With r2SCAN on r2SCAN+rVV10 geometries, we obtain for the adsorbed product of the step O-Si(nPr)Cl2* + H2O → O-Si(nPr)Cl(OH)* + HCl (earlier: Si(nPr)Cl3 binds at O-H and loses Cl as HCl) on (101) face of alpha-cristobalite SiO2 carrying 4.9 hydroxyls per square nanometre as single silanols (coverage 0.61 per nm²) (remark: the product may have lower forms) a vacuum-level shift upon adsorption (vs. the adsorbate-free surface) of -0.07 eV. Calculations on reacted CH2 (turned into CH3 (with H from the slab, on O)) on amorphous HfO2 surface with OH at an areal density of 6.7 nm⁻² (coverage 0.84 per nm²) with r2SCAN on r2SCAN+rVV10 geometries (remark: one small patch, and a learned potential made the glass; other products may be lower) yield a vacuum-level shift upon adsorption (vs. the adsorbate-free surface) of -0.01 eV. Calculations on intact adsorbed BuNH2 on Si(100)-(2×1) with the dangling bond of every dimer atom saturated by one Cl (coverage 0.85 per nm²) with r2SCAN on r2SCAN+rVV10 geometries yield a vacuum-level shift upon adsorption (vs. the adsorbate-free surface) of -0.99 eV. Calculations on intact adsorbed ZnMe2 on bare, unpassivated amorphous InGaZnO4 (coverage 0.86 per nm²) with r2SCAN on r2SCAN+rVV10 geometries (remark: one small patch, and a learned potential made the glass; at best metastable, as a reacted form is lower) yield a vacuum-level shift upon adsorption (vs. the adsorbate-free surface) of -0.55 eV. With r2SCAN on r2SCAN+rVV10 geometries, we obtain for intact adsorbed AlHMe2 on amorphous Al2O3 surface with OH at an areal density of 7.2 nm⁻² (coverage 0.90 per nm²) (remark: one small patch, and a learned potential made the glass; the surface is metastable, as it has a lower form; a bond of the surface opens) a vacuum-level shift upon adsorption (vs. the adsorbate-free surface) of 0.11 eV. Calculations on reacted HCHO (turned into CH4NO (with NH2 from the slab, on Si)) on β-Si3N4(0001) with 6.0 NH2 and 6.0 NH per nm² (coverage 0.67 per nm²) with r2SCAN on r2SCAN+rVV10 geometries (remark: other products may be lower) yield a vacuum-level shift upon adsorption (vs. the adsorbate-free surface) of 0.26 eV.